Simulation summary

At the r²SCAN level, ZrNb5C5 in C2/m shows a ratio of the second-greatest to the greatest of the three principal plasma energies of 0.96, a share of sunlight that a flat surface absorbs of 46 %, a transmittance of daylight through a film 10 nm thick of 22 %, a plasmonic quality −ε1/ε2 at 633 nm of 0.00, a reflectance at 633 nm of 53 % and a contrast of the reflectance between polarisations at 633 nm of 4 points.
At the r²SCAN level, La2Pd5Ga3 in Ibam shows a ratio of the second-greatest to the greatest of the three principal plasma energies of 0.91, a share of sunlight that a flat surface absorbs of 39 %, a transmittance of daylight through a film 10 nm thick of 30 %, a plasmonic quality −ε1/ε2 at 633 nm of 0.28, a reflectance at 633 nm of 56 % and a contrast of the reflectance between polarisations at 633 nm of 3 points.
According to r²SCAN+rVV10, Ni8P3 in R-3c has a ratio of the second-greatest to the greatest of the three principal plasma energies of 1, a share of sunlight that a flat surface absorbs of 41 %, a transmittance of daylight through a film 10 nm thick of 25 %, a plasmonic quality −ε1/ε2 at 633 nm of 0.22, a reflectance at 633 nm of 60 % and a contrast of the reflectance between polarisations at 633 nm of 4 points.
At the r²SCAN level, W3B in Cmcm shows a ratio of the second-greatest to the greatest of the three principal plasma energies of 0.76, a share of sunlight that a flat surface absorbs of 40 %, a transmittance of daylight through a film 10 nm thick of 16 %, a plasmonic quality −ε1/ε2 at 633 nm of 0.00, a reflectance at 633 nm of 57 % and a contrast of the reflectance between polarisations at 633 nm of 6 points.
According to r²SCAN, Rh3Bi2S2 in I213 has a ratio of the second-greatest to the greatest of the three principal plasma energies of 1, a share of sunlight that a flat surface absorbs of 47 %, a transmittance of daylight through a film 200 nm thick of 0.00 %, a plasmonic quality −ε1/ε2 at 555 nm of 0.00, a reflectance at 555 nm of 50 % and a contrast of the reflectance between polarisations at 555 nm of 0 points.
At the r²SCAN level, tetragonal Nb4N3 shows a ratio of the second-greatest to the greatest of the three principal plasma energies of 1, a share of sunlight that a flat surface absorbs of 37 %, a transmittance of daylight through a film 10 nm thick of 16 %, a plasmonic quality −ε1/ε2 at 633 nm of 0.21, a reflectance at 633 nm of 64 % and a contrast of the reflectance between polarisations at 633 nm of 3 points.
According to r²SCAN, Nd2IrAg in P2_1/m has a ratio of the second-greatest to the greatest of the three principal plasma energies of 0.92, a share of sunlight that a flat surface absorbs of 44 %, a transmittance of daylight through a film 10 nm thick of 25 %, a plasmonic quality −ε1/ε2 at 350 nm of 0.171, a reflectance at 350 nm of 48 % and a contrast of the reflectance between polarisations at 350 nm of 6 points.
According to r²SCAN+rVV10, NiPdSi2 in Pmc2_1 has a ratio of the second-greatest to the greatest of the three principal plasma energies of 0.86, a share of sunlight that a flat surface absorbs of 45 %, a transmittance of daylight through a film 10 nm thick of 24 %, a plasmonic quality −ε1/ε2 at 633 nm of 0.00, a reflectance at 633 nm of 47 % and a contrast of the reflectance between polarisations at 633 nm of 5 points.
According to r²SCAN, zinc-blende indium monoantimonide in F-43m (remark: only rough, in a semimetal) has a ratio of the second-greatest to the greatest of the three principal plasma energies of 1.
According to r²SCAN+rVV10, BaPd3Sb2 in C2/m has a ratio of the second-greatest to the greatest of the three principal plasma energies of 0.56, a share of sunlight that a flat surface absorbs of 46 %, a transmittance of daylight through a film 200 nm thick of 0.00 %, a plasmonic quality −ε1/ε2 at 555 nm of 0.12, a reflectance at 555 nm of 45 % and a contrast of the reflectance between polarisations at 555 nm of 7 points.
At the r²SCAN level, TmPd2Si in Pnma shows a ratio of the second-greatest to the greatest of the three principal plasma energies of 0.74, a share of sunlight that a flat surface absorbs of 47 %, a transmittance of daylight through a film 10 nm thick of 24 %, a plasmonic quality −ε1/ε2 at 633 nm of 0.00, a reflectance at 633 nm of 52 % and a contrast of the reflectance between polarisations at 633 nm of 9 points.
At the r²SCAN level, Sr2NiSi in P2_1/m shows a ratio of the second-greatest to the greatest of the three principal plasma energies of 0.39, a share of sunlight that a flat surface absorbs of 56 %, a transmittance of daylight through a film 200 nm thick of 0.00 %, a plasmonic quality −ε1/ε2 at 555 nm of 0.00, a reflectance at 555 nm of 37 % and a contrast of the reflectance between polarisations at 555 nm of 3 points.